Simulation summary

## 2H-CuYO₂ in P6₃/mmc, under biaxial strain of -0.5% in the (0001) plane
r2SCAN results
remark: without LO-TO splitting
highest optical phonon frequency at Γ: 734 cm⁻¹

## Sn₃Co₆TiZr₂ in Immm
r2SCAN results
remark: without LO-TO splitting
highest optical phonon frequency at Γ: 249 cm⁻¹

## GaNi₂Mn in P4/mmm
PBEsol results
remark: without LO-TO splitting
highest optical phonon frequency at Γ: 280 cm⁻¹

## MoSc₃ in Immm
r2SCAN results
remark: without LO-TO splitting
highest optical phonon frequency at Γ: 250 cm⁻¹

## PtCaGe in Imm2, P = 4.5 GPa
r2SCAN results
remark: without LO-TO splitting
highest optical phonon frequency at Γ: 253 cm⁻¹

## AgAuSc in I4mm, ε_[110] = -1%, uniaxial
HSE06 results
remark: without LO-TO splitting
highest optical phonon frequency at Γ: 219 cm⁻¹

## Hg₅CdS₄Te₂ in P3m1, ε_[112̄0] = +1%, uniaxial
PET-MAD-S 1.6+D3(BJ) (machine-learned potential) results
remark: without LO-TO splitting
highest optical phonon frequency at Γ: 280 cm⁻¹

## IrPt2Al2 in P-3m1, at 20 GPa
HSE06 results
remark: without LO-TO splitting
highest optical phonon frequency at Γ: 414 cm⁻¹

## GaCd₃Sr in I4mm
MACE-MPA-0 (machine-learned potential) results
remark: without LO-TO splitting
highest optical phonon frequency at Γ: 150 cm⁻¹

## Nb₂Au₄TlKS₈ in Pm
PBEsol results
remark: without LO-TO splitting
highest optical phonon frequency at Γ: 425 cm⁻¹

## BaV2PdO8 in P-3, +2% biaxial strain in the (11-20) plane
PBEsol results
remark: without LO-TO splitting
highest optical phonon frequency at Γ: 925 cm⁻¹

## Al₅P₄Sb in I4̄m2
PET-OMAD-S (machine-learned potential) results
remark: without LO-TO splitting
highest optical phonon frequency at Γ: 444 cm⁻¹

## Mg₅HgCdS₇ in R3m
PET-OMAD-S+D3(BJ) (machine-learned potential) results
remark: without LO-TO splitting
highest optical phonon frequency at Γ: 405 cm⁻¹

## Al₂Mg₂Te₄Se in P3̄m1, ε_[11̄00] = +1%, uniaxial
HSE06+D3 results
remark: doubtful: the cell may not be fully relaxed; without LO-TO splitting
highest optical phonon frequency at Γ: 420 cm⁻¹

## CaAu2P in Cm
r2SCAN results
remark: without LO-TO splitting
highest optical phonon frequency at Γ: 345 cm⁻¹

## NiCu₂O₂ in P3̄m1
HSE06 results
remark: without LO-TO splitting
highest optical phonon frequency at Γ: 465 cm⁻¹